DFT results

We ran vdW-DF2 on InK4Br2Cl3 [C2/m, monoclinic] (remark: doubtful: it includes the strain energy of another functional's geometry) and found that its formation energy per atom is -2.1 eV per atom.